{"compound": "LiPoO2Br", "space_group": "P21/m", "system": "(001) surface, 21.5 Å film", "method": "HISS", "ionisation energy [eV]": 6.85}
{"compound": "Cs₂Li₃Br₅ (010)", "space_group": "C2/m", "system": "4.3 Å slab", "method": "hybrid DFT (HSE06)", "ionisation energy [eV]": 7.29}
{"compound": "Ag₂HgGeSe₃Te (010)", "space_group": "Cm", "system": "12.6 Å slab", "method": "DFT (LDA)", "ionisation energy [eV]": 5.70}
{"compound": "AlB₃N₄ (112̄0)", "space_group": "R3m", "system": "4.0 Å slab", "method": "HSE12", "ionisation energy [eV]": 6.33}
{"compound": "ZrPbO₄ (100)", "space_group": "I4₁md", "system": "10.4 Å slab", "method": "DFT (r2SCAN)", "ionisation energy [eV]": 7.34}
{"compound": "Sr₅Sn₂", "system": "slab model of the (001) surface, ~8 Å thick, outermost Sn replaced by Pb", "method": "WC", "ionisation energy [eV]": 2.97}
{"compound": "HfGeSi₂O₈ (100)", "space_group": "Cmm2", "system": "9.2 Å slab", "method": "TM", "ionisation energy [eV]": 7.03}
{"compound": "AgInTiS3", "space_group": "Cmcm", "system": "(010) surface, 15.1 Å film", "method": "DFT (r2SCAN)", "ionisation energy [eV]": 4.43}
{"compound": "Sr₂ScBiO₆ (010)", "space_group": "P2₁/c", "system": "11.6 Å slab", "method": "SCAN+rVV10", "ionisation energy [eV]": 6.20}
{"compound": "AuSnSbTe3", "space_group": "P21/m", "system": "(010) surface, 6.4 Å film", "method": "DFT (r2SCAN)", "ionisation energy [eV]": 4.88}
{"compound": "Sr₂BiI (112̄0)", "space_group": "R3̄m", "system": "9.7 Å slab", "method": "HSEsol", "ionisation energy [eV]": 3.96}
{"compound": "AgZnPO₄ (100)", "space_group": "I4̄", "system": "7.7 Å slab", "method": "HSEsol", "ionisation energy [eV]": 8.02}